When a surface N atom (bonded to 3 Si; 1.7 Å below the surface's top heavy atom; N-Si 1.70 to 1.75 Å; one of 9 alike) of bare (0001) face of beta-Si3N4 is calculated with PBEsol ΔSCF on r²SCAN+rVV10 geometries (remark: its lab check passed, but had no case like this; the surface is metastable, as it has a lower form), the core-level N 1s binding energy (from the vacuum level, calibrated to one measured line) is 403.13 eV.
When the reaction MoO(acac)2(OH)* → MoO2(acac)2* + H* on Mo(321) (acac: acetylacetonate) is calculated with harmonic transition-state theory on rev-vdW-DF2 (remark: this method missed its lab check on barriers), the log10 of the forward rate constant in s⁻¹ (200 °C) is 5.6, the log10 of the forward rate constant in s⁻¹ (300 °C) is 7.0 and the log10 of the forward rate constant in s⁻¹ (400 °C) is 7.9.
When a single gas-phase pair of neutral Fe and Tl atoms (unrestricted formalism, lowest electronic state obtained) is calculated with scalar-relativistic r²SCAN (remark: spin-contaminated, so the true ground state's may differ), the net number of unpaired spins (2 Å apart) is 3, the net number of unpaired spins (2.2 Å apart) is 3 and the net number of unpaired spins (2.4 Å apart) is 3.
When the gas-phase dissociative ionization e⁻ + InH2(NHtBu) → InH(NHtBu)⁺ + H + 2 e⁻ is calculated with CCSD(T)//ωB97X-D3(BJ) (remark: not checked against measurements), the thermochemical threshold energy at 0 K is 9.28 eV.